Simulation summary

Task: estimate the r2SCAN+rVV10 result for K2NaP (#194).
Answer: absolute value of eQV_zz/h at the sodium nucleus 5.40 MHz, highest NQR transition frequency for Na 2.70 MHz, electric field gradient V_zz at P 0.159 ×10²¹ V/m² and η_Q(P) 0.00

Task: estimate the r2SCAN result for Pt6Bi2As (#12).
Answer: absolute value of eQV_zz/h at the arsenic nucleus 27.7 MHz and highest NQR transition frequency for As 14.5 MHz

Task: estimate the r2SCAN result for Hf2MnCu (P4/mmm).
Answer: absolute value of eQV_zz/h at the manganese nucleus 3.18 MHz, highest NQR transition frequency for Mn 0.954 MHz, electric field gradient V_zz at Cu -1.03 ×10²¹ V/m², η_Q(Cu) 0.00, absolute value of eQV_zz/h at the copper nucleus 5.46 MHz and highest NQR transition frequency for Cu 2.73 MHz

Q: What does r2SCAN+rVV10 give for C14H16CuN2O6 (#14)?
A: The absolute value of eQV_zz/h at the copper nucleus is 81.0 MHz and the highest NQR transition frequency for Cu is 40.6 MHz.

Q: What does r2SCAN give for Cs3NaMo2O8 (P-3m1)?
A: The absolute value of eQV_zz/h at the molybdenum nucleus is 1.18 MHz and the highest NQR transition frequency for Mo is 0.354 MHz.

Task: estimate the r2SCAN+rVV10 result for EuCuCmTe3 (#63).
Answer: absolute value of eQV_zz/h at the copper nucleus 3.77 MHz and highest NQR transition frequency for Cu 2.17 MHz

Task: estimate the r2SCAN result for Ta3Co (Pm-3n).
Answer: absolute value of eQV_zz/h at the cobalt nucleus 4.37 MHz and highest NQR transition frequency for Co 0.892 MHz

Task: estimate the r2SCAN result for Hf2Zn2In (#127).
Answer: absolute value of eQV_zz/h at the zinc nucleus 6.89 MHz, highest NQR transition frequency for Zn 1.92 MHz, electric field gradient V_zz at In 4.51 ×10²¹ V/m², η_Q(In) 0.00, absolute value of eQV_zz/h at the indium nucleus 84.3 MHz and highest NQR transition frequency for In 14.0 MHz

Q: What does r2SCAN give for TaNi6Zn (#187)?
A: The absolute value of eQV_zz/h at the zinc nucleus is 0.501 MHz and the highest NQR transition frequency for Zn is 0.150 MHz.

Q: What does r2SCAN+U give for Ba3TiMo2O9 (#5)?
A: The absolute value of eQV_zz/h at the molybdenum nucleus is 3.70 MHz and the highest NQR transition frequency for Mo is 1.07 MHz.

Task: estimate the r2SCAN result for Sr2InSn6 (#71).
Answer: absolute value of eQV_zz/h at the indium nucleus 411 MHz and highest NQR transition frequency for In 68.1 MHz

Q: What does r2SCAN+rVV10 give for Rb2Al2Si3S10 (Fdd2)?
A: The absolute value of eQV_zz/h at the aluminum nucleus is 3.81 MHz and the highest NQR transition frequency for Al is 1.12 MHz.

Task: estimate the r2SCAN result for SrAsF5 (#57).
Answer: absolute value of eQV_zz/h at the arsenic nucleus 151 MHz and highest NQR transition frequency for As 75.5 MHz

Task: estimate the r2SCAN result for La2Ir2Zn (#15).
Answer: absolute value of eQV_zz/h at the zinc nucleus 24.8 MHz and highest NQR transition frequency for Zn 7.29 MHz

Q: What does r2SCAN give for Nb3V2Ge3 (P63/mcm)?
A: The absolute value of eQV_zz/h at the vanadium nucleus is 5.35 MHz, the highest NQR transition frequency for V is 1.15 MHz, the electric field gradient V_zz at Ge is 8.85 ×10²¹ V/m², the η_Q(Ge) is 0.43, the absolute value of eQV_zz/h at the germanium nucleus is 41.9 MHz and the highest NQR transition frequency for Ge is 6.89 MHz.

Task: estimate the r2SCAN result for HfTaSi (#139).
Answer: absolute value of eQV_zz/h at the tantalum nucleus 532 MHz, highest NQR transition frequency for Ta 108 MHz, electric field gradient V_zz at Si -0.92 ×10²¹ V/m² and η_Q(Si) 0.00